aqueous H2O2 with HF oxidizing the Ge-Ge bond of the germanium model cluster Ge(GeH3)3-GeH3, 3 additional explicit water molecules, 1 M preassociated etchant, single-step oxidation / r²SCAN-D4/SMD//B3LYP-D4 (remark: this method missed its lab check; B3LYP-D4 and ωB97M-V disagree, so the saddle may be misplaced; ωB97M-V's barriers for Ge and SiGe are far above those from measured etch rates) / Gibbs energy barrier at 25 °C (largest rise from the reactants or any minimum reached first) 101.3 kJ/mol / log10 of the Eyring rate per bond in s⁻¹ (25 °C, 1 mol/L of preassociated etchant) -5.0
cleavage of the Si–O bond by H3PO4 in water for the SiF3-OSi(OH)3 cluster model of SiO2, microsolvated by 2 extra waters, 1 mol/L etchant, associative route / ωB97M-V/SMD//B3LYP-D4 (remark: this method missed its lab check; a lower path may exist) / Gibbs energy barrier at 25 °C (largest rise from the reactants or any minimum reached first) 46.6 kJ/mol / log10 of the Eyring rate per bond in s⁻¹ (25 °C, 1 mol/L of etchant) 4.6 / log10 of the second-order Eyring rate constant per bond in L mol⁻¹ s⁻¹ (25 °C, dilute limit) 4.6
aqueous cleavage of the Si-O bond of SiF-O at a corner of the prism Si6O9, on the edge between its two triangles, whose other corners bear H (a cluster model of SiO2) by acid hydrolysis with H3O⁺, microsolvated by 3 extra waters, 1 mol/L etchant, associative route / r²SCAN-D4/SMD//B3LYP-D4 (remark: this method missed its lab check; a structure keeps a stray imaginary mode; probably too high, as the hydronium must stay beside the bond) / Gibbs energy barrier at 25 °C (largest rise from the reactants or any minimum reached first) 102.0 kJ/mol / log10 of the Eyring rate per bond in s⁻¹ (25 °C, 1 mol/L of etchant) -5.1
the aqueous cleavage of the Si-N bond of SiF2-NH in the ring SiF2NH(SiH2NH) (a cluster model of silicon nitride) by water, 3 further explicit waters, in pure water, associative path / r²SCAN-D4/SMD//B3LYP-D4 (remark: this method missed its lab check; ωB97M-V's Si-N barriers are far below those from measured etch rates) / Gibbs energy barrier at 25 °C (largest rise from the reactants or any minimum reached first) 23.7 kJ/mol / log10 of the Eyring rate per bond in s⁻¹ (25 °C, in pure water) 8.6
aqueous-phase reaction of Si(OH)3-OH with water that breaks the Si–O bond, no additional explicit H2O molecules, 1 mol/L etchant, associative route / ωB97M-V/C-PCM//B3LYP-D4 (remark: this method missed its lab check) / Gibbs energy barrier at 25 °C (largest rise from the reactants or any minimum reached first) 138.2 kJ/mol / log10 of the Eyring rate per bond in s⁻¹ (25 °C, in pure water) -11.4
cleavage of the Si–O bond by H3PO4 in water for the Si(OSiH3)F2-OSiH3 cluster model of SiO2, 6 additional explicit water molecules, 1 M etchant, associative pathway, not the lowest path found / r²SCAN-D4/SMD//B3LYP-D4 (remark: this method missed its lab check) / Gibbs energy barrier at 25 °C (largest rise from the reactants or any minimum reached first) 64.7 kJ/mol
the aqueous cleavage of the Mo-O bond of MoO2(OH)-OMoO2OH (a cluster model of MoO3) by OH⁻, 4 further explicit waters, etchant at 1 mol/L, hydrolysis / ωB97M-V/SMD//B3LYP-D4 (remark: this method missed its lab check; the metal has fewer neighbors than in many solids, so may react far more easily than its film; the metal may hold too few waters; ωB97M-V's barriers on metals are below measured ones; forms with a further bridge, which can be much lower, were left out) / Gibbs energy barrier at 25 °C (largest rise from the reactants or any minimum reached first) 38.1 kJ/mol / log10 of the Eyring rate per bond in s⁻¹ (25 °C, 1 mol/L of etchant) 6.1
Si-N bond-breaking reaction in wet etching of silicon nitride (modeled as a Si(NH2)(OH)2-NHSiH3 cluster) by aqueous HF2⁻ with NH4⁺, second alternative pathway (not the lowest found), associative, +3 explicit H2O, 1 M etchant preassociated / r²SCAN-D4/SMD//B3LYP-D4 (remark: this method missed its lab check; ωB97M-V's Si-N barriers are far below those from measured etch rates) / Gibbs energy barrier at 25 °C (largest rise from the reactants or any minimum reached first) 46.3 kJ/mol
the aqueous oxidation of the In-Sb bond of InCl2(H2O)-SbH2 (a cluster model of InSb) by H2O2, 3 further explicit waters, etchant at 1 mol/L, an alternative to the lowest path found, multistep oxidation / PBE0-D3(BJ)/SMD//B3LYP-D4 (remark: this method missed its lab check; the vibrations don't confirm a saddle; the metal has fewer neighbors than in many solids, so may react far more easily than its film; the metal may hold too few waters; ωB97M-V's barriers on metals are below measured ones) / Gibbs energy barrier at 25 °C (largest rise from the reactants or any minimum reached first) 92.4 kJ/mol
aqueous cleavage of the Sn-O bond of Sn(CH3)2(OH)-OSn(OH)2CH3 (a cluster model of a tin-oxo resist) by F⁻, pathway with the entering group first bound to the metal, at 1 M etchant with 3 more explicit waters / ωB97M-V/SMD//B3LYP-D4 (remark: this method missed its lab check; rough, as its top isn't a saddle; the metal has fewer neighbors than in many solids, so may react far more easily than its film; the metal may hold too few waters; ωB97M-V's barriers on metals are below measured ones; forms with a further bridge, which can be much lower, were left out) / Gibbs energy barrier at 25 °C (largest rise from the reactants or any minimum reached first) 26.2 kJ/mol / log10 of the Eyring rate per bond in s⁻¹ (25 °C, 1 mol/L of etchant) 8.2
GeH2(GeH3)-GeH3 + HF reaction in water (Ge-Ge cleavage, Ge cluster model), with 2 extra water molecules treated explicitly, 1 mol L⁻¹ etchant, direct pathway involving no adduct / LC-ωPBE-D3(BJ)/SMD//B3LYP-D4 (remark: this method missed its lab check; ωB97M-V's barriers for Ge and SiGe are far above those from measured etch rates) / Gibbs energy barrier at 25 °C (largest rise from the reactants or any minimum reached first) 184.3 kJ/mol / log10 of the Eyring rate per bond in s⁻¹ (25 °C, 1 mol/L of etchant) -19.5
the aqueous cleavage of the Ge-H bond of Ge(SiH3)3-H (a cluster model of SiGe) by HF with H3O⁺, 3 further explicit waters, etchant at 1 mol/L, its parts already together, direct path with no adduct / LC-ωPBE-D3(BJ)/SMD//B3LYP-D4 (remark: this method missed its lab check; ωB97M-V's barriers for Ge and SiGe are far above those from measured etch rates) / Gibbs energy barrier at 25 °C (largest rise from the reactants or any minimum reached first) 147.0 kJ/mol / log10 of the Eyring rate per bond in s⁻¹ (25 °C, 1 mol/L of preassociated etchant) -13.0
Mo–O bond cleavage in MoO2(OH)-OMoO2OH (a cluster model of MoO3) by F⁻ in aqueous solution, pathway with the entering group first bound to the metal, at 1 M etchant with 2 more explicit waters / LC-ωPBE-D3(BJ)/SMD//B3LYP-D4 (remark: this method missed its lab check; the metal has fewer neighbors than in many solids, so may react far more easily than its film; the metal may hold too few waters; ωB97M-V's barriers on metals are below measured ones; forms with a further bridge, which can be much lower, were left out) / Gibbs energy barrier at 25 °C (largest rise from the reactants or any minimum reached first) 41.8 kJ/mol / log10 of the Eyring rate per bond in s⁻¹ (25 °C, 1 mol/L of etchant) 5.5
the aqueous cleavage of the Sn-O bond of Sn(OH)2F-OSn(OH)3 (a cluster model of SnO2) by HF, 3 further explicit waters, etchant at 1 mol/L, a path on which the metal first binds the new group / LC-ωPBE-D3(BJ)/SMD//B3LYP-D4 (remark: this method missed its lab check; the metal has fewer neighbors than in many solids, so may react far more easily than its film; the metal may hold too few waters; ωB97M-V's barriers on metals are below measured ones; forms with a further bridge, which can be much lower, were left out) / Gibbs energy barrier at 25 °C (largest rise from the reactants or any minimum reached first) 55.7 kJ/mol / log10 of the Eyring rate per bond in s⁻¹ (25 °C, 1 mol/L of etchant) 3.0